Formula; Space group; Functional; Result
MoPd12Sn3; No. 123; r2SCAN meta-GGA; "density of states within about 0.4 eV of the Fermi level 0.418 states/eV per atom; spin polarisation near the Fermi level 28.50 %; largest spin moment on one atom 1.141 μB"
Sc2SbTe; No. 166; PET-MAD-S 1.6 (machine-learned potential); "shear modulus (Hill average) 34.48 GPa; Young's modulus (Hill average) 87.11 GPa; elastic constant C11 107.0 GPa; elastic constant C12 34.25 GPa; elastic constant C13 44.35 GPa; elastic constant C33 92.30 GPa"